orthorhombic FeSeS in Pmn21 | r²SCAN+rVV10, quasi-harmonic to first order | mean linear thermal expansion at 300 K by r2SCAN 8.3 10⁻⁶/K | mean linear thermal expansion from 300 to 1000 K by r2SCAN 9.3 10⁻⁶/K | mean Grüneisen parameter at 300 K by r2SCAN 1.46 | thermal pressure coefficient at 300 K by r2SCAN 3.50 MPa/K
orthorhombic Li4Nd3Ge4 in Immm | r²SCAN, quasi-harmonic to first order | mean linear thermal expansion at 300 K by r2SCAN 14.5 10⁻⁶/K | mean linear thermal expansion from 300 to 1000 K by r2SCAN 15.5 10⁻⁶/K | mean Grüneisen parameter at 300 K by r2SCAN 1.39 | thermal pressure coefficient at 300 K by r2SCAN 2.56 MPa/K
columbite magnesium metaniobate | r²SCAN, quasi-harmonic to first order | mean linear thermal expansion at 300 K by r2SCAN 6.3 10⁻⁶/K | mean linear thermal expansion from 300 to 1000 K by r2SCAN 7.7 10⁻⁶/K | mean Grüneisen parameter at 300 K by r2SCAN 1.02 | thermal pressure coefficient at 300 K by r2SCAN 2.75 MPa/K | thermal expansion along a at 300 K by r2SCAN 6.9 10⁻⁶/K | thermal expansion along b at 300 K by r2SCAN 6.2 10⁻⁶/K
monoclinic gadolinium orthoniobate in C2/c | r²SCAN, quasi-harmonic to first order | mean linear thermal expansion at 300 K by r2SCAN 10.6 10⁻⁶/K | mean linear thermal expansion from 300 to 1000 K by r2SCAN 11.7 10⁻⁶/K | mean Grüneisen parameter at 300 K by r2SCAN 1.71 | thermal pressure coefficient at 300 K by r2SCAN 4.27 MPa/K
orthorhombic vanadium(II) oxide in Pmmn | r²SCAN, quasi-harmonic to first order | mean linear thermal expansion at 300 K by r2SCAN 8.1 10⁻⁶/K | mean linear thermal expansion from 300 to 1000 K by r2SCAN 9.8 10⁻⁶/K | mean Grüneisen parameter at 300 K by r2SCAN 1.31 | thermal pressure coefficient at 300 K by r2SCAN 4.38 MPa/K
CoPt3 in Pm-3m | r²SCAN, quasi-harmonic to first order | mean linear thermal expansion at 300 K by r2SCAN 9.5 10⁻⁶/K | mean linear thermal expansion from 300 to 1000 K by r2SCAN 9.8 10⁻⁶/K | mean Grüneisen parameter at 300 K by r2SCAN 2.44 | thermal pressure coefficient at 300 K by r2SCAN 6.83 MPa/K
monoclinic AlMoO4 in C2/m | r²SCAN, quasi-harmonic to first order | mean linear thermal expansion at 300 K by r2SCAN 4.4 10⁻⁶/K | mean linear thermal expansion from 300 to 1000 K by r2SCAN 6.0 10⁻⁶/K | mean Grüneisen parameter at 300 K by r2SCAN 1.14 | thermal pressure coefficient at 300 K by r2SCAN 3.29 MPa/K
B3 zinc monoxide | r²SCAN, quasi-harmonic to first order | mean linear thermal expansion at 300 K by r2SCAN 3.7 10⁻⁶/K | mean linear thermal expansion from 300 to 1000 K by r2SCAN 5.2 10⁻⁶/K | mean Grüneisen parameter at 300 K by r2SCAN 0.58 | thermal pressure coefficient at 300 K by r2SCAN 1.63 MPa/K [observed: ZnO (P63mc): linear thermal expansion coefficient 4 10⁻⁶/K (average coefficient), Grüneisen parameter 0.81]